DFT results

formula; case; method; remark; result
amorphous InGaZnO4 (cooled at 3 K/ps); "O atom (bonded to 1 In, 1 Ga and 1 Zn; 2.83 Å from the defect) at an O vacancy holding one H (charge -1; as H on metal; the missing O was bonded to 1 Ga and 2 Zn; nearest metals Ga at 1.8 Å, Zn at 2.0 Å, Zn at 2.7 Å, Ga at 3.0 Å and Ga at 3.3 Å)"; r²SCAN; "such values missed their lab check; a learned potential made the glass; metals trap two of the electrons, and in HSE06 such forms are almost never as stable as charge +1; includes a lasting rearrangement of the glass"; "C_Q (e²qQ/h) of ¹⁷O 4.62 MHz; electric field gradient asymmetry parameter 0.35"
amorphous SiO2 with 4.1 OH per nm²; "reaction O-H* + HfCl4 → O-HfCl3* + HCl at a full inhibitor layer of (dimethylamino)trimethylsilane (bound by SiMe3(NMe2) + H* → SiC3H9* + C2H7N; 2.8 per nm²), 1.45 nm² cell, gas at 10 Pa"; transition-state theory on ωB97M-V//r2SCAN+rVV10; "not checked against measurements; one patch of a glass that a learned potential made; the slab has a lower form; with estimated vibrations"; "base-10 logarithm of the per-site net rate in s⁻¹ at 150 °C, assuming no competing reactions -7.1; base-10 logarithm of the per-site net rate in s⁻¹ at 250 °C, assuming no competing reactions -5.9; base-10 logarithm of the per-site net rate in s⁻¹ at 350 °C, assuming no competing reactions -5.1"
Si(100)-(2×1):H (one H on each dimer atom) with 1.7 H per nm² replaced by Br; removal of one surface atom as SiBr(g), 1.18 nm² slab cell; RPBE//r2SCAN+rVV10; "not checked against measurements; an upper bound"; removal energy of the most easily removed site found, with surface species providing any ligands 5.31 eV
substrate-free HfO₂ film 2 cation layers thick, cut parallel to the (110) plane of the tetragonal P42/nmc crystal; indexing cell: 3.6 × 3.6 × 5.2 Å, in-plane lattice: relaxed, reference area: as cut, surfaces: bare, symmetry: fixed; r2SCAN+rVV10; "not checked against measurements; the film left that phase as it relaxed, and what it became depends on the search"; interlayer spacing between cation layers 1 and 2 (numbered from the surface, averaged over both faces) 2.693 Å